Task: estimate the r2SCAN's bands fitted to HSE06's (without spin-orbit coupling) result for La3Au3Bi2Sb2 in I213 (temperature: 900, bands: hse06, doping: 20).
Answer: E_g (HSE06) of the input bands (negative values indicate overlap) 0.80 eV